First-principles data

tetragonal zinc silicate (Zn2SiO4) (I-42d, #122), O self-interstitial by r2SCAN with HSE06 band edges (remark: further charges may be stable) => unpaired electrons (charge +1) 1, unpaired electrons (charge 0) 0.00, unpaired electrons (charge -2) 0.00
NaCl-type lanthanum phosphide, S substitutional on P by hybrid DFT (HSE06) => transition level above valence band (+1/0) 0.13 eV, transition level below conduction band (+1/0) 0.00 eV
As2SO6 (P21212), Se on As's site by hybrid DFT (HSE06) => transition level above valence band (+1/0) 2.65 eV, transition level below conduction band (+1/0) 3.15 eV, transition level above valence band (0/-1) 2.72 eV, transition level below conduction band (0/-1) 3.07 eV, transition level above valence band (-1/-3) 3.76 eV, transition level below conduction band (-1/-3) 2.04 eV
monoclinic HfZr5N5 (C2/m, #12), (001) face, outermost layer a half layer of Zr, subsurface ZrN by DFT (r2SCAN) => tensile surface stress averaged over directions 1.5 N/m
Cr0.5Ni0.5Si (P2_13, #198), random mixed crystal by DFT (r2SCAN) => volume 11.6 Å³ per atom
orthorhombic Ir2Si (Pnma, #62), P at infinite dilution by DFT (r2SCAN) (remark: it replaces Si) => heat of solution at saturation 0.76 eV, change of volume 0.3 Å³ per solute atom
trigonal SrRhTeO6 (P312, #149), (10-10) face, outermost layer a half layer of SrO2, subsurface Te, from the bulk band edges by hybrid DFT (HSE06) => electron affinity 3.97 eV
C8H6Cl2O4 (Pnma) by r2SCAN+rVV10 => volume 10.7 Å³ per atom
indium phosphide (InP), Va_P-mediated Se_P diffusion, q = +2 by DFT (r2SCAN) (remark: The guest and the vacancy have formal charges of one sign, so they may repel, and be kept together only by the definition) => migration barrier (in all three dimensions) 2.35 eV, top of the highest hop in which the guest moves 2.26 eV
tetragonal Sr3O(CO4) (I4/mcm, #140), Li interstitial defect, in the growth environment that most promotes this defect by r2SCAN with HSE06 band edges (remark: further charges may be stable) => formation energy with Fermi level at valence band top (charge +1) -0.93 eV, formation energy with Fermi level at valence band top (charge 0) 4.60 eV
monoclinic HZO (HfZrO4) (Pc, #7), Ta-Ga pair (Ta_Hf–Ga_Hf), ordered alloy by PBE0 (remark: some electrons of Ga_Hf–Ta_Hf(-5) may be the host's own; Ga_Hf–Ta_Hf(-5) may not be converged; the host may rearrange around Ga_Hf–Ta_Hf(-5); some electrons of Ta_Hf(-3) may be the host's own) => binding energy (positive if they attract) (Ga_Hf(-2) + Ta_Hf(-3) → Ga_Hf–Ta_Hf(-5)) -0.26 eV
orthorhombic lead hexafluorozirconate (PbZrF6) (Cmme, #67), (110) face, outermost layer 2 F, subsurface F by DFT (r2SCAN) => calculated gap at face 5.62 eV
monoclinic Sm2Ta2O7Cl2 (C2/m, #12), (001) face, outermost layer a half layer of O, subsurface Cl, from the bulk band edges by DFT (r2SCAN) (remark: 4f levels left out) => electron affinity 5.14 eV
orthorhombic YbPdGa (Pnma, #62), (001) face, outermost layer Yb, subsurface Pd by DFT (r2SCAN) => tensile surface stress averaged over directions 1.1 N/m
triclinic C12H8Hg2I4N6 (P-1, #2), (111) face, outermost layer 2 H, subsurface H, C2N2 (out of C2N2I) and CN, from the bulk band edges by hybrid DFT (HSE06) => ionization potential 6.15 eV
Ga0.733Ru0.267P (F-43m, #216), random mixed crystal by DFT (r2SCAN) => mixing energy 123.3 meV/atom, interaction parameter 1.261 eV per shared site, net spin moment 0.00 μB/atom, density 4.62 g/cm³, volume above Vegard's law 0.6 %
orthorhombic BaRu2Ge2 (Fddd, #70), (010) face, outermost layer Ge, subsurface BaRu2 by DFT (r2SCAN) => outer atoms move out from slab middle (Ge) -0.19 Å
cubic BaSrHfSnO6 (F-43m, #216), (100) face, outermost layer BaSrO2, subsurface HfSnO4, from the bulk band edges by DFT (r2SCAN) => electron affinity -0.47 eV
kutnohorite CaMn(CO3)2, (10-14) face, outermost layer O, subsurface O and CaMnC2O2 by r2SCAN+U => surface energy 0.51 J/m²
triclinic C14H16N2O8Zn (P-1, #2), (010) face, outermost layer a half layer of H, subsurface O, from the bulk band edges by hybrid DFT (HSE06) => electron affinity 3.30 eV
γ-yttrium disilicate, vacant O site, Wyckoff site 2a, (x, y, z) = (0, 0, 0), atomic chemical potentials minimizing the defect formation energy by r2SCAN with HSE06 band edges (remark: further charges may be stable) => formation energy with Fermi level in mid gap 0.50 eV
Mg2Si (Fm-3m), interstitial Mg, in the growth that favours it most by r2SCAN with HSE06 band edges (remark: further charges may be stable) => formation energy with Fermi level in mid gap 0.88 eV
orthorhombic Mg2GeSiN4 (Pmn2_1, #31), self-localized electron by DFT (r2SCAN) (remark: no self-trapped carrier was found) => trapping energy 0.00 eV
alpha-zinc diphosphide (P4_32_12, #96), (101) face, outermost layer Zn (out of ZnP), subsurface P (out of ZnP) and P by DFT (r2SCAN) => empty surface states below conduction bottom 0.75 eV, tensile surface stress averaged over directions 0.5 N/m
gallium nitride (GaN), Mn-Ge pair (Mn_Ga–Ge_Ga) by hybrid DFT (HSE06) => net spin moment (charge +2) 3 μB, net spin moment (charge +1) 4 μB, net spin moment (charge 0) 5 μB
2H-tin disulfide, F substitutional on S by r2SCAN+rVV10 with HSE06 band edges (remark: further charges may be stable) => unpaired electrons (charge +1) 0.00, unpaired electrons (charge 0) 1
rhombohedral Cs2LiAl3F12 (R-3m, #166), O substitutional on F, 18h site at (0.13, 0.87, 0.18) by r2SCAN with HSE06 band edges => unpaired electrons (charge +1) 0.00, unpaired electrons (charge 0) 1, unpaired electrons (charge -1) 0.00
orthorhombic ScInS3 (Cmc2_1, #36), self-localized electron by r2SCAN+rVV10 (remark: no self-trapped carrier was found) => trapping energy 0.00 eV
hexagonal Sr3GaN3 (P6_3/m, #176), Li substitutional on Sr, in the growth environment that most promotes this defect by r2SCAN with HSE06 band edges => formation energy with Fermi level in mid gap 2.43 eV
3R-molybdenum diselenide, antisite Mo on the Se sublattice, site at 0 0 0.42, multiplicity 3, Wyckoff letter a by r2SCAN+rVV10 with HSE06 band edges => zero phonon line (electron capture at charge 0) 0.73 eV, relaxation energy (electron capture at charge 0) 0.11 eV, mean phonon energy (electron capture at charge 0) 21 meV, lower bound on the Huang Rhys factor (electron capture at charge 0) 5.0, classical barrier to nonradiative capture (electron capture at charge 0) 0.91 eV, emission peak if radiative (electron capture at charge 0) 0.62 eV
tetragonal barium triselenide (BaSe3) (P-42_1m, #113), N substitutional on Se, Wyckoff position 2c at (0, 0.5, 0.17), growth conditions giving the defect its lowest formation energy by r2SCAN+rVV10 with HSE06 band edges => formation energy with Fermi level in mid gap 3.65 eV
Ca2ZnSi2O7 (P-421m), (110) surface, ending in half a plane of Zn over 2 O by DFT (r2SCAN) => outer atoms move out from slab middle (Zn) -0.56 Å